First-principles data

InGaZnO4 in the amorphous phase, O atom (bonded to 1 In and 3 Ga; to 1 In and 2 Ga without the defect; 3.92 Å from the defect) at an O vacancy holding two H (charge +2; as one H on metal and a hydroxyl; the missing O was bonded to 2 Ga and 1 Zn; nearest metals Ga at 2.0 Å, Zn at 2.1 Å, Ga at 2.5 Å, Ga at 3.1 Å and In at 3.4 Å); LAK on r²SCAN geometries (remark: such values missed their lab check; a learned potential made the glass); ¹⁷O quadrupole coupling constant (C_Q): -1.16 MHz
amorphous 1:1:2 indium-gallium-zinc oxide, 12 non-hydroxyl O atoms (those within 4 Å of the defect) at interstitial H (charge -1; as a hydroxyl; nearest metals Ga at 2.3 Å, Zn at 2.4 Å, Zn at 2.5 Å, Zn at 2.5 Å and In at 3.1 Å); r2SCAN (remark: not checked against measurements; a learned potential made the glass; it may ionize in a larger cell; metals trap two of the electrons, and in HSE06 such forms are almost never as stable as charge +1; without the cell's charged background, about 0.2 eV higher per unit of positive charge); initial-state ⟨EB(defect) − EB(no defect)⟩ for the O 1s level of the same atoms: 0.03 eV
otherwise H-covered Si(110), band of the antisymmetric deformation of SiH3 bonded to Si (2 modes per cell) at the reacting site after the step SiH3Cl(g) → SiH3* + Cl* (at two bonded surface atoms (bare Si and bare Si)), 1.3 nm² cell; r²SCAN+rVV10 (remark: the product may have lower forms); harmonic frequency ω of the band's lowest-frequency mode: 934 cm^-1; harmonic frequency ω of the band's highest-frequency mode: 942 cm^-1
bare Cu(111), reaction Si2Cl6 → Si(SiCl3)Cl2* + Cl*, 0.88 nm² cell; rev-vdW-DF2//r²SCAN+rVV10 (remark: not checked against measurements); ΔEr for forming the adsorbed products from the non-interacting reactants, with the surface annealed: -1.45 eV
N-adsorbed Ge(100) (θ = 6.3 N/nm², clean starting surface: p(2×2), buckled dimers), reaction NH3(g) → N(surface) + 3/2 H2(g), 1.28 nm² surface cell; RPBE//r²SCAN+rVV10 (remark: r2SCAN+rVV10 missed its lab check on metals; a rebuilt layer, which a real surface needn't reach); mean ΔE_rxn from zero up to this coverage: 1.33 eV
reaction HF + Si(OH)3(OSi(OH)3) → SiF(OH)3 + Si(OH)4 in aqueous solution, non-ionized species at 1 mol·L⁻¹ in pure water, solvent not modeled explicitly; DLPNO-CCSD(T)/CBS//B3LYP-D4 plus ωB97M-V/SMD solvation (remark: checked against only a few measurements; the continuum hydrates HF too weakly); free energy of reaction ΔGr (T = 25 °C): -33.4 kJ mol⁻¹
the aqueous oxidation of the Si-Si bond of SiH2(OH)-SiF3 (a cluster model of silicon) by H2O2, 3 further explicit waters, etchant at 1 mol/L, multistep oxidation; PBE0-D3(BJ)/SMD//B3LYP-D4 (remark: this method missed its lab check; the change with temperature is unreliable); log₁₀(k_TST/s⁻¹) per bond (80 °C, [etchant] = 1 M): 5.8
B3BrLa2 (P-6m2, no. 187), DFT-r2SCAN optimised crystal structure; LAK + Boltzmann transport with a constant relaxation time (remark: the same calculation in r2SCAN missed its lab check on Hall coefficients for a constant mean free path; the mean Hall coefficient's sign depends on the scattering that is assumed); ordinary Hall effect (OHE) coefficient in a weak a-axis magnetic field at 295 K (negative for electrons): 4.22 ×10⁻¹⁰ m³/C; ordinary Hall coefficient R0 in the low-field limit (T = 295 K, H ∥ c, negative for electrons): 31.5 ×10⁻¹⁰ m³/C; ordinary RH at 295 K (low-field limit, directional average, negative if electron-like): 13.3 ×10⁻¹⁰ m³/C
substitutional nitrogen impurity (N_O) in an amorphous oxide of In and Zn in the atomic ratio 1:1, O site, d(O–Zn) = 1.93, 1.95, 2.18 Å and d(O–In) = 2.05 Å in the defect-free cell; HSE06 (remark: a learned potential made the glass; not checked against measurements, and a related check on crystals missed; one site in one model); transition level (−/+) above Ev: 1.60 eV
gas-phase reaction B(CF3)Cl2 → BCl2 + CF3; a collision-limit estimate on CCSD(T)//PBE0-D3(BJ) (remark: not checked against measurements); common logarithm of an upper bound on the high-pressure-limit rate constant in s⁻¹ at 200 °C: -27.3; common logarithm of an upper bound on the high-pressure-limit rate constant in s⁻¹ at 300 °C: -19.3; common logarithm of an upper bound on the high-pressure-limit rate constant in s⁻¹ at 400 °C: -13.7
polycrystalline fcc Al interconnect line with no liner, trench depth = 2 × width, 295 K, diffuse wall scattering, grains as long as the line is wide; r²SCAN + a Boltzmann-Landauer line model (remark: not checked against measurements; some of the line model's inputs missed their lab checks; the comparison may favor copper); line resistance relative to a Cu line with a 1 nm liner, 10 nm wide trench: 0.784; line resistance relative to a Cu line with a 1 nm liner, 20 nm wide trench: 1.00; line resistance relative to a Cu line with a 1 nm liner, 50 nm wide trench: 1.16
Si3Ge (P-4m2) with P on 12.5% of the Ge sites (1.5×10²¹ cm⁻³), ordered alloy, periodic array of neutral dopants, at the undoped r2SCAN lattice, no spin-orbit coupling; r2SCAN (remark: not checked against measurements; the sampled k-points may miss some valleys); EF − EC (undoped host with the same number of electrons in jellium): 0.534 eV
N2OSi2 (Cmc2_1, no. 36), antisite oxygen on the nitrogen sublattice, charge -2, spin 1/2, about C1 symmetry, nucleus: Si with 2 O at 1.66 to 1.78 Å and 2 N at 1.80 to 1.82 Å, with the most spin; HSE06 (remark: this charge is never the stable one; the isotropic part lacks core polarization); weakest principal silicon-29 hyperfine coupling: -509 MHz; median-magnitude eigenvalue of A(²⁹Si): -512 MHz; largest-magnitude principal value of the ²⁹Si hyperfine tensor: -596 MHz
amorphous HfO2 surface with an OH density of 6.7 nm⁻², (cyclopentadienyl)tris(dimethylamido)hafnium adsorbed on a full inhibitor layer of ethanethiol (bound by EtSH + OH* → C2H5S* + H2O; 3.3 per nm²), 1.19 nm² supercell; transition-state theory on optB88-vdW//r²SCAN+rVV10 (remark: not checked against measurements; one patch of a glass that a learned potential made; with estimated vibrations); molecular desorption activation energy from the local Arrhenius slope at 250 °C: 1.03 eV; log10 of the first-order rate constant for molecular desorption in s⁻¹ at 150 °C: 6.8; log10 of the first-order rate constant for molecular desorption in s⁻¹ at 250 °C: 9.2; log10 of the first-order rate constant for molecular desorption in s⁻¹ at 350 °C: 10.8
amorphous Si3N4 with 4.3 NH2 and 4.3 NH per 100 Å² of surface, reaction C4H7O2* + H2 → nPrCOOH + H* at a full inhibitor layer of butanoic acid (bound by nPrCOOH + NH2* → C4H7O2* + NH3; 4.3 per nm²), 1.16 nm² supercell; HSE06-D3(BJ)//r²SCAN+rVV10 (remark: r2SCAN+rVV10 missed its lab check on layers' densities and losses; its edge-sharing tetrahedra may be unusually reactive; one patch of a glass that a learned potential made; the slab has a lower form); Ea from the adsorbed state: 1.85 eV; ΔETS (vs. separated reactants): 1.74 eV; reaction energy with the products still adsorbed, referenced to the separated reactants: 0.22 eV; net reaction energy with reactants and products at infinite separation: 1.02 eV; E_des of the gaseous product: 0.80 eV
hexagonal GeO2, hydrogen in an interstitial position, charge 0, spin 1/2, about C1 symmetry, nucleus: Ge with 4 O at 1.73 to 1.75 Å, 3.21 Å from the atom with the most spin; PBEsol on HSE06 geometries (remark: this charge is never the stable one); ⁷³Ge quadrupolar coupling constant: 11.2 MHz; atomic spin population (Voronoi partitioning): 0.019 electrons